According to DFT (LDA), a bilayer of α-In2Se3-type In2Te3 (fourfold side down) in AbBcA CbBaC stacking (stacking sequence read from the bottom up, capital letters denote anions) (remark: not checked against measurements; rough, as the gap is nearly or fully closed; a layer's own planes slip at some shifts, so it may keep its form only by symmetry) has an energy relative to AbBcA BaAcB stacking of -7.58 meV per unit cell, an interlayer spacing between the facing atomic planes of 2.948 Å, an electrostatic potential step (vacuum above minus below) of -1484.9 mV, an interlayer shear mode of rigid layers of 13.6 cm-1 and an interlayer breathing mode of rigid layers of 21.0 cm-1.